formula & space group & system & functional & result \\
\hline
TaSnSe4 & - & two-dimensional (2D) nanosheet & revPBE & D(E) averaged from about 0.2 eV below to about 0.2 eV above EF 0.264 states/eV per atom \\
Mg4CuSe5 & I4/mmm, No. 139 & +1.5% biaxial strain in the (001) plane, other dimensions held & GGA-PBEsol & D(E) averaged from about 0.2 eV below to about 0.2 eV above EF 0.330 states/eV per atom; strain energy 4.332 meV/atom; avg. in-plane stress (+ = tension) 2.277 GPa \\
KAu5 & P6/mmm & - & GGA-PBE & D(E) averaged from about 0.2 eV below to about 0.2 eV above EF 0.226 states/eV per atom \\
Si7C3 & Imm2 & at 4 GPa & GGA-PBEsol & D(E) averaged from about 0.2 eV below to about 0.2 eV above EF 0.215 states/eV per atom \\
Fe2Co3Ni3 & P-4m2, No. 115 & -3% biaxial strain in the (001) plane & PW91 & D(E) averaged from about 0.2 eV below to about 0.2 eV above EF 0.832 states/eV per atom; spin polarisation in the vicinity of the Fermi level -63.10 %; largest single-site spin moment (m_max) 2.809 Bohr magnetons \\
CuZr & Cm, No. 8 & -1.5% biaxial strain in the (010) plane & revPBE & D(E) averaged from about 0.2 eV below to about 0.2 eV above EF 0.989 states/eV per atom \\
TaN & P63/mmc & - & GGA-PBEsol & D(E) averaged from about 0.2 eV below to about 0.2 eV above EF 0.173 states/eV per atom; average electron speed at the Fermi level 4.138 10⁵ m/s \\
MnFe3 & Pmm2 & +0.8% biaxial strain in the (010) plane & GGA-PBE & D(E) averaged from about 0.2 eV below to about 0.2 eV above EF 1.188 states/eV per atom; average electron speed at the Fermi level 2.873 10⁵ m/s; strain energy 2.522 meV/atom; avg. in-plane stress (+ = tension) 4.868 GPa \\
Ti3PtSi4 & Pm & +2% uniaxial strain along [001], other dimensions held & GGA-PBEsol & D(E) averaged from about 0.2 eV below to about 0.2 eV above EF 0.636 states/eV per atom \\
FeSi & P63/mmc & started as wurtzite & vdW-DF & D(E) averaged from about 0.2 eV below to about 0.2 eV above EF 0.982 states/eV per atom; average electron speed at the Fermi level 2.880 10⁵ m/s; spin polarisation in the vicinity of the Fermi level -53.73 %; largest single-site spin moment (m_max) 1.786 Bohr magnetons \\
BaCaSb4 & Pm, No. 6 & -3% biaxial strain in the (100) plane & GGA-PBEsol & D(E) averaged from about 0.2 eV below to about 0.2 eV above EF 0.270 states/eV per atom; strain energy 10.90 meV/atom; avg. in-plane stress (+ = tension) -1.920 GPa \\
ZrWMo2N4 & P2/m, No. 10 & +3% uniaxial strain along [010], other dimensions held & r²SCAN & D(E) averaged from about 0.2 eV below to about 0.2 eV above EF 0.459 states/eV per atom; strain energy 14.18 meV/atom; uniaxial normal stress (compression negative) 14.11 GPa \\